Computed values

| Formula | Space group | Method | Result |
|---|---|---|---|
| Cs2Cu3CrF12 (cesium copper chromium fluoride) | R-3m, no. 166 | HSE06 | maximum absolute local magnetic moment on Cr (atomic-sphere integration) 2.37 μB; maximum absolute local magnetic moment on Cu (atomic-sphere integration) 1.07 μB; maximum absolute local magnetic moment on F (atomic-sphere integration) 0.13 μB |
| Ca3PtGa3 | C2/m | r2SCAN | cell volume per atom 23.7 A^3/atom |
| C7H12CuN5S3 | P2_1/m, no. 11 | r2SCAN+rVV10 shifted to the HSE06 gap | static refractive index n(0) 1.85; ε_inf 3.41; refractive index n (λ = 589 nm) 1.89; long-wavelength birefringence 0.323; double refraction for 589 nm light 0.362; Vd 25 |
| Ti-Rh-Al compound Ti5Rh6Al | Immm, no. 71 | r2SCAN | mean atoms-in-molecules (AIM) basin volume for Ti 9.6 Å³; mean atoms-in-molecules (AIM) basin volume for Rh 20.0 Å³; mean atoms-in-molecules (AIM) basin volume for Al 5.8 Å³ |
| BiMg30NiO32 (bismuth magnesium nickel oxide) | Pmmm, no. 47 | r2SCAN+U | c-axis hole mass mh,c 42 m_e |
| Ga2I3 (gallium iodide) | P2_1/c, no. 14 | HSE06 | theoretical band gap Eg 3.00 eV |
| TlCdVF6 | Imma | r2SCAN+U | electric field gradient (EFG) Vzz at thallium nuclei -4.93 ×10²¹ V/m²; Tl quadrupolar asymmetry parameter ηQ 0.03; electric field gradient (EFG) Vzz at cadmium nuclei -12.1 ×10²¹ V/m²; Cd quadrupolar asymmetry parameter ηQ 0.70; electric field gradient (EFG) Vzz at vanadium nuclei -7.50 ×10²¹ V/m²; V quadrupolar asymmetry parameter ηQ 0.13 |
| BaSrZnP2 (barium strontium zinc phosphide) | Cmc2_1, no. 36 | r2SCAN+rVV10 | K0 49 GPa |
| CaMnO(BO3) | Pnma, no. 62 | r2SCAN+U shifted to the HSE06 gap | direct absorption edge (α = 1 μm⁻¹) 3.73 eV; theoretical energy difference ΔE (absorption onset minus band gap) 0.27 eV; direct absorption edge (α = 10 μm⁻¹) 4.17 eV; absorption coefficient at 589 nm from direct transitions 0.00 per μm; ideal solar cell efficiency η (thickness L = 0.5 μm, direct absorption) 0.5 % |
| Hf-Ta-Ga compound Hf3TaGa2 | Fmm2, no. 42 | r2SCAN | Im ε_inter at ħω = 3 eV 16; Im ε_inter at ħω = 5 eV 8.2 |
| V4GeAsN2 | P-6m2 | r2SCAN | optical absorption per unit volume of a small spherical particle in water between 400 and 700 nm 15 μm²/μm³; optical absorption per unit volume of a small spherical particle in water between 700 and 1350 nm 4.0 μm²/μm³ |
| Mn-Ni compound Mn3Ni | P6_3/mmc, no. 194 | r2SCAN | minimum Mn–Mn interatomic distance 2.57 angstrom; dNN(Mn–Ni) 2.62 angstrom |